First-principles data

With r²SCAN, we obtain for Mg2Pt3Si [R-3m] a cell length a of 5.430 angstrom and a lattice parameter c of 11.29 angstrom. Calculations on LaRu2AlO6 [Pmn21] with PBEsol yield a cell length a of 7.539 angstrom, a unit-cell edge length b of 5.554 angstrom and a lattice parameter c of 5.146 angstrom. With r²SCAN, we obtain for a cadmium atom occupying a germanium lattice site in Fe13 Ge3 [Pm3̄m] (1 out of 6) a cell length a of 5.808 angstrom, a ⟨d⟩ from the doped site to its 8 NNs of 2.587 angstrom and a per-atom volume change ΔV/V0 of 2.177 %. With PBEsol, we obtain for Al2 Pd5 U1 [I4/mmm] a cell length a of 4.126 angstrom and a lattice parameter c of 14.68 angstrom. With r²SCAN, we obtain for Mo12S15Br [R3] a cell length a of 9.341 angstrom and a lattice parameter c of 21.59 angstrom. With r²SCAN, we obtain for a gold atom occupying an aluminum lattice site in chalcopyrite CuAlS₂ (1 out of 8) a cell length a of 5.294 angstrom, a lattice parameter c of 10.60 angstrom, a ⟨d⟩ from the doped site to its 4 NNs of 2.433 angstrom and a per-atom volume change ΔV/V0 of 1.173 %. With PBEsol, we obtain for AuCu3-type TbTl₃ (remark: not the ground state) a cell length a of 4.683 angstrom. As measured, TbTl3 (Pm-3m) has a = 4.679 Å (ordered Cu3Au type). Calculations on Pb3 Th5 [P6₃/mcm] with r²SCAN yield a cell length a of 9.545 angstrom and a lattice parameter c of 6.528 angstrom.